hybrid DFT (HSE06) gives InTaF6 (Fm-3m) an energy of formation of -3.0 eV per atom.
DFT (r2SCAN) gives Li₄VO₄F (P1̄) a density of 2.53 g/cm³, an energy above competing phases of 12 meV/atom and a cohesive energy of 4.99 eV/atom.
DFT (r2SCAN) gives Mn₂FeCo₃Si₃ (Amm2) a largest atomic moment of 3.29 μB, a magnetisation of 1.24 T, a size of the spin polarisation at Fermi level of 58 % and a lead of parallel spins over the best other order of 55 meV per magnetic atom.
DFT (r2SCAN) gives MnCrS2 (R-3m) a largest atomic moment of 4.29 μB, a magnetisation of 0.00 T, a size of the spin polarisation at Fermi level of 0.0 % and a lead of parallel spins over the best other order of -45 meV per magnetic atom.